{"compound": "Sr2TiRuO6", "space_group": "Fm-3m", "method": "optB86b-vdW", "volume [Å³ per atom]": 12.1}